Computed values

Crystal, Case, Method, Remark, Forward barrier [eV], Reverse barrier [eV], Reaction energy (final less initial state) [eV]
a regular Si-N bond near the interface of nitrided SiO2 on Si(001), "0.0 Å into the amorphous SiO2 from interface 2, total charge 0, reaction: Si-N + H2 → Si-H + H-N", HSE, one path at one site in one model; not checked against measurements, 1.67, 1.22, 0.45
threefold-coordinated N with a dangling bond (bonded to three Ga) near the HfO₂/GaN(0001) interface, "1.2 Å into the GaN from interface 2, the N face, (000-1), of GaN against HfO2, total charge 0, reaction: N-H → bare N + H on a nearby anion", r²SCAN, one path at one site in one model; not checked against measurements, 1.94, 0.43, 1.51